LDA on r2SCAN geometries predicts that the quadruple Shockley stacking fault (4,4) on (0001) in hexagonal SiC (space group P6₃mc) (4H polytype, Zhdanov numbers counted towards the Si face) (remark: not checked against measurements) has a planar fault energy of 14.5 mJ/m².

r²SCAN predicts that the extrinsic stacking fault on (111) in cubic BeSe (space group F-43m) (remark: not checked against measurements) has a planar fault energy of 35.5 mJ/m² and an unrelaxed fault energy of 37.4 mJ/m².

PBEsol on r2SCAN geometries gives the intrinsic stacking fault on (111) in BN (space group F-43m) (with 10×10²⁰ free electrons per cm³) (remark: not checked against measurements) a planar fault energy of 238 mJ/m².

r²SCAN gives the antiphase boundary on (110) in cubic AlAs (space group F-43m) (after sliding sideways from the ideal structure, under 2% compressive biaxial strain in the plane) (remark: not checked against measurements) a planar fault energy of 1042 mJ/m².

HSE06 on r2SCAN geometries predicts that the antiphase boundary on (110) in cubic BAs (space group F-43m) (after sliding sideways from the ideal structure, with 2×10²⁰ free electrons per cm³) (remark: not checked against measurements; the cell has little or no gap) has a planar fault energy of 306 mJ/m².

r²SCAN predicts that the superlattice intrinsic stacking fault on (111) in tetragonal TiAl (space group P4/mmm) (with a shift of 1/6[11-2], under 2% compressive biaxial strain in the plane) (remark: this method missed its lab check; a lower, probably false magnetic state was set aside) has a planar fault energy of 211 mJ/m².

LDA on r2SCAN geometries predicts that the extrinsic stacking fault on (0001) in CdS (space group P63mc) (remark: not checked against measurements) has a planar fault energy of 6.9 mJ/m².

LDA on r2SCAN geometries gives the coherent twin boundary on (111) in cubic AlP (space group F-43m) (a rotation twin) (remark: not checked against measurements) a planar fault energy of 3.8 mJ/m².

r²SCAN gives the inclusion of four hexagonally stacked layers on (111) in CdSe (space group F-43m) (both faces together) (remark: not checked against measurements) a planar fault energy of -2.1 mJ/m² and an unrelaxed fault energy of -2.1 mJ/m².

PBEsol on r2SCAN geometries predicts that the I2 stacking fault on (0001) in a random wurtzite Al0.667Sc0.333N alloy (without segregation) (remark: the same calculation in r2SCAN missed its lab check; a relaxation didn't converge) has a planar fault energy of 504 mJ/m².

PBEsol on r2SCAN geometries gives the coherent twin boundary on (111) in cubic AlSb (space group F-43m) (a rotation twin, with 10×10²⁰ free holes per cm³) (remark: not checked against measurements) a planar fault energy of 8.3 mJ/m².

LDA on r2SCAN geometries gives the I2 stacking fault on (0001) in hexagonal AlN (space group P6₃mc) a planar fault energy of 202 mJ/m².